Simulation summary

When tetragonal Co4Pt4Ni (space group I4/mmm) is calculated with PBEsol+SOC, the magnetization M is 0.96 μB per atom.